Calculated properties

compound  symmetry  case  theory  E$_{ads}$(H) from an ML potential on its own relaxed geometry without DFT relaxation [eV]
orthorhombic potassium palladium telluride KPd$_{3}$Te$_{4}$  Fmm2  (0 0 1) facet  learned potential, on a structure that it relaxed and DFT didn't  0.32